DFT results

aminated m-HfO2(001) surface with bridging NH2 and bridging OH coverages of 3.8 and 3.8 nm⁻², respectively, surface Hf atom (bonded to 6 O; 1.7 Å below the adsorbate-free surface's top heavy atom) beside reacted O3 (split into HO2 (with H from the slab, on Hf) and H2NO (with NH2 from the slab, with no bond to the surface)), areal coverage of 0.95 per square nanometer by PBEsol ΔSCF on r2SCAN+rVV10 geometries (remark: its lab check passed, but had no case like this; the surface is metastable, as it has a lower form; other products may be lower; less sure for a transition metal in a compound) -> EB(Hf 4f7/2) − EB(substrate Hf 4f7/2) 0.04 eV